Computed values

Crystal & Case & Functional & Remark & Upper-limit estimate of log10(k$_∞$ / s⁻¹) at T = 200 °C & Upper-limit estimate of log10(k$_∞$ / s⁻¹) at T = 300 °C & Upper-limit estimate of log10(k$_∞$ / s⁻¹) at T = 400 °C \\
\hline
gas-phase reaction SiMe3Et → SiMe2Et + Me & - & a collision-limit estimate on r2SCAN-D4//PBE0-D3(BJ) & not checked against measurements & -20.3 & -13.5 & -8.7 \\
gas-phase reaction Ti(MeCp)I3 → Ti(MeCp)I2 + I & - & a collision-limit estimate on CCSD(T)//PBE0-D3(BJ) & not checked against measurements & -8.0 & -3.5 & -0.4 \\
gas-phase reaction Si(NiPr2)(OMe)3 → Si(OMe)3 + NiPr2 & - & a collision-limit estimate on r2SCAN-D4//PBE0-D3(BJ) & not checked against measurements & -21.4 & -14.1 & -8.9 \\
gas-phase reaction Sn(acac)2 → Sn(acac) + acac & acac: acetylacetonato & a collision-limit estimate on ωB97M(2)//PBE0-D3(BJ) & not checked against measurements & -18.6 & -11.7 & -6.9 \\
the gas-phase reaction Ti(NMe2)3(hmds) → Ti(NMe2)3 + hmds & hmds: bis(trimethylsilyl)amido & a collision-limit estimate on ωB97M(2)//PBE0-D3(BJ) & not checked against measurements & -25.2 & -17.1 & -11.3 \\
the gas-phase reaction Zr(NMe2)3(OPh) → Zr(NMe2)3 + OPh & - & a collision-limit estimate on r2SCAN-D4//PBE0-D3(BJ) & not checked against measurements & -25.9 & -18.0 & -12.5 \\
the gas-phase reaction InMe2(iPr) → InMe2 + iPr & - & a collision-limit estimate on CCSD(T)//PBE0-D3(BJ) & not checked against measurements & -6.4 & -2.0 & 1.1 \\
gas-phase reaction TaEt → Ta + Et & - & a collision-limit estimate on PBE0-D3(BJ) & not checked against measurements; spin-orbit coupling is treated only roughly & -5.8 & -2.1 & 0.6 \\
gas-phase reaction Si(NHEt)(OMe)3 → Si(OMe)3 + NHEt & - & a collision-limit estimate on PBE0-D3(BJ) & not checked against measurements & -28.0 & -19.6 & -13.7 \\
gas-phase reaction Si(NMe2)3(OSiH3) → Si(NMe2)3 + OSiH3 & - & a collision-limit estimate on PBE0-D3(BJ) & not checked against measurements & -41.8 & -31.1 & -23.5 \\
gas-phase reaction ZrCp2(OMe)2 → ZrCp2(OMe) + OMe & - & a collision-limit estimate on ωB97M-V//PBE0-D3(BJ) & not checked against measurements & -23.7 & -16.2 & -11.0 \\
gas-phase reaction Hf(CH2Ph)(NMe2)3 → Hf(NMe2)3 + CH2Ph & - & a collision-limit estimate on ωB97M-V//PBE0-D3(BJ) & not checked against measurements & -14.0 & -8.0 & -3.8 \\
gas-phase reaction ScCp2(iPr) → ScCp2 + iPr & - & a collision-limit estimate on ωB97M-V//PBE0-D3(BJ) & not checked against measurements & -3.8 & 0.4 & 3.3 \\
gas-phase reaction SbMe2(OSiMe3) → SbMe2 + OSiMe3 & - & a collision-limit estimate on ωB97M-V//PBE0-D3(BJ) & not checked against measurements & -20.7 & -13.7 & -8.8 \\
gas-phase reaction Hf(SiMe3)(NMe2)3 → Hf(NMe2)3 + SiMe3 & - & a collision-limit estimate on CCSD(T)//PBE0-D3(BJ) & not checked against measurements & -12.1 & -6.5 & -2.6 \\
gas-phase reaction GeH3(NMe2) → GeH3 + NMe2 & - & a collision-limit estimate on ωB97M(2)//PBE0-D3(BJ) & not checked against measurements & -14.8 & -9.0 & -4.9 \\
the gas-phase reaction Si(NMe2)3(Me-amd) → Si(NMe2)3 + Me-amd & Me-amd: N,N'-dimethylacetamidinato & a collision-limit estimate on CCSD(T)//PBE0-D3(BJ) & not checked against measurements; the program warned about an electronic state & -26.1 & -17.8 & -11.9 \\
gas-phase reaction Ru(iPr-amd)3 → Ru(iPr-amd)2 + iPr-amd & iPr-amd: N,N'-diisopropylacetamidinato & a collision-limit estimate on PBE0-D3(BJ) & not checked against measurements & -9.1 & -3.5 & 0.4 \\
gas-phase reaction BMe2(NH2) → BMe(NH2) + Me & - & a collision-limit estimate on ωB97M-V//PBE0-D3(BJ) & not checked against measurements & -29.9 & -21.4 & -15.4 \\
gas-phase reaction Li(triaz) → Li + triaz & triaz: 1,3-diisopropyltriazenido & a collision-limit estimate on ωB97M-V//PBE0-D3(BJ) & not checked against measurements; unsure, as CCSD(T) disagrees & -24.1 & -16.9 & -11.9 \\
gas-phase reaction P(OEt)3 → P(OEt)2 + OEt & - & a collision-limit estimate on ωB97M(2)//PBE0-D3(BJ) & not checked against measurements & -22.3 & -14.8 & -9.4 \\
gas-phase reaction WCl5(NH2) → WCl5 + NH2 & - & a collision-limit estimate on r2SCAN-D4//PBE0-D3(BJ) & not checked against measurements; spin-orbit coupling is treated only roughly & -7.0 & -2.6 & 0.5 \\
gas-phase reaction P(iBu)Cl2 → PCl2 + iBu & - & a collision-limit estimate on ωB97M-V//PBE0-D3(BJ) & not checked against measurements & -12.3 & -6.6 & -2.7 \\
gas-phase reaction LaCp2(NHtBu) → LaCp2 + NHtBu & - & a collision-limit estimate on ωB97M(2)//PBE0-D3(BJ) & not checked against measurements & -21.9 & -14.7 & -9.6 \\
gas-phase reaction TiCpI3 → TiCpI2 + I & - & a collision-limit estimate on r2SCAN-D4//PBE0-D3(BJ) & not checked against measurements & -7.0 & -2.6 & 0.5 \\
gas-phase reaction Ge(OH)4 → Ge(OH)3 + OH & - & a collision-limit estimate on CCSD(T)//PBE0-D3(BJ) & not checked against measurements & -30.8 & -22.2 & -16.2 \\
the gas-phase reaction Zn(nPr)2 → Zn(nPr) + nPr & - & a collision-limit estimate on ωB97M-V//PBE0-D3(BJ) & not checked against measurements & -10.7 & -5.2 & -1.4 \\
the gas-phase reaction Co(SiH3)(CO)4 → Co(SiH3)(CO)3 + CO & - & a collision-limit estimate on CCSD(T)//PBE0-D3(BJ) & not checked against measurements; a large T1 diagnostic & 2.3 & 5.1 & 7.0 \\
gas-phase reaction Rh(iPr-amd)(CO)2 → Rh(CO)2 + iPr-amd & iPr-amd: N,N'-diisopropylacetamidinato & a collision-limit estimate on ωB97M(2)//PBE0-D3(BJ) & not checked against measurements; far from the other functionals & -25.4 & -17.3 & -11.5 \\
gas-phase reaction B(OEt)3 → B(OEt)2 + OEt & - & a collision-limit estimate on PBE0-D3(BJ) & not checked against measurements & -37.7 & -27.3 & -20.1 \\
gas-phase reaction AlEt3(thf) → AlEt3 + THF & thf: tetrahydrofuran & a collision-limit estimate on ωB97M-V//PBE0-D3(BJ) & not checked against measurements & 8.0 & 9.9 & 11.2 \\
gas-phase reaction Hf(NH2)(OMe)3 → Hf(OMe)3 + NH2 & - & a collision-limit estimate on PBE0-D3(BJ) & not checked against measurements & -26.6 & -18.6 & -13.0 \\